With r2SCAN+rVV10, we obtain for a Si atom (bonded to 4 F, and to 2 O of the surface) of intact adsorbed SiF4 on bare, unpassivated amorphous InGaZnO4 (adsorbed at an areal density of 0.86/nm²) (remark: one small patch, and a learned potential made the glass) a d_min(Si–F) of 1.60 Å, a longest Si-F bond distance of 1.74 Å, a shortest Si(adsorbate)–O(surface) bond length of 1.76 Å, a d_max(Si–O) to the surface of 1.90 Å and a vertical distance above the highest heavy atom of the adsorbate-free surface of 0.0 Å.

With r2SCAN-D4//ωB97X-D3(BJ), we obtain for gaseous WF6(NMe3) (name: hexafluoro(trimethylamine)tungsten) (remark: not checked against measurements) a vertical IP of 10.82 eV, an adiabatic ionisation energy (cation relaxes to weakly associated fragments) of 7.71 eV, an electron affinity (vertical) of 1.21 eV, an adiabatic electron affinity (AEA) with the anion as a loose complex of fragments of 2.37 eV and an E(neutral) − E(anion) at the optimised anion geometry (weakly bound fragments) of 3.15 eV.

With RPBE//r2SCAN+rVV10, we obtain for the removal of one surface atom as Co(g) on initially bare CoSi2(111), ending in a Si-Co-Si trilayer, after adsorbing 8.2 H per nm² (1.10 nm^2 surface supercell) (remark: not checked against measurements; an upper bound) an E_rem, lowest value among the sites found, any ligands sourced from the surface of 6.27 eV.

Calculations on the gas-phase protolysis WF6 + CH3OH → W(CH3O)F5 + HF with ωB97X-D3(BJ) yield a Δ‡S at 298 K and 1 bar (singlet PES, referenced to separated reactants) of -149.3 J/(mol K) and a ΔZPVE from the separated reactants to the singlet TS of -0.4 kJ mol⁻¹.